First-principles data

We ran DD-RSH-CAM on Pd on Cd's site in zinc-blende CdS (space group F-43m) and found that its distance between Pd and its nearest neighbor S in the -1 charge state is 2.47 Å and its magnitude of the Pd displacement from its lattice site for defect charge -1 is 0.02 Å.